| formula | system | method | remark | result |
|---|---|---|---|---|
| reaction Ru(cymene)(tmm)* → Ru(CH2C(CH)CH2)(cymene)* + H* on Ru(0001) precovered with 1.9 tmm per nm² | 1.59 nm² cell, cymene: p-cymene, tmm: trimethylenemethane | optB88-vdW//rev-vdW-DF2 | the same calculation in rev-vdW-DF2 missed its lab check on clean surfaces' barriers; the barrier may be too low, as DFT didn't follow the whole path; the clean surface's value is doubtful; it binds differently on the clean surface | energy of the transition state less that on the clean surface, both relative to the gas 0.58 eV |
| zircon-type HfSiO4 | Pd(i) | DFT (r2SCAN) | - | Bader charge of the Pd atom (defect charge +4) 1.39 e; Bader charge of the Pd atom (defect charge +3) 1.14 e; Bader charge of the Pd atom (defect charge +1) 0.44 e; Bader charge of the Pd atom (defect charge 0) -0.06 e; Bader charge of the Pd atom (defect charge -2) -0.80 e; Bader charge of the Pd atom (defect charge -4) -1.17 e |
| clean Rh(111) | ordered monolayer of the phosphonic acid C6H2F5O3P (R-PO(OH)2 → RPO3H* + ½ H2, R = pentafluorophenyl), areal density 4.02 nm⁻², 2-molecule supercell | optB88-vdW on rev-vdW-DF2 geometries | this kind of calculation missed its lab check; such changes were mostly too negative; noisy by about 0.05 eV | change in work function on coating -0.34 eV |
| gaseous GaH2(SiMe3) | name: dihydrido(trimethylsilyl)gallium | G0W0@ωB97X-D3(BJ)//ωB97X-D3(BJ) | not checked against measurements | binding energy of occupied level 8 (counted from the highest, with levels of like energy grouped) 16.1 eV; binding energy of occupied level 9 (counted from the highest, with levels of like energy grouped) 22.1 eV; binding energy of occupied level 10 (counted from the highest, with levels of like energy grouped) 23.0 eV; binding energy of occupied level 11 (counted from the highest, with levels of like energy grouped) 25.8 eV |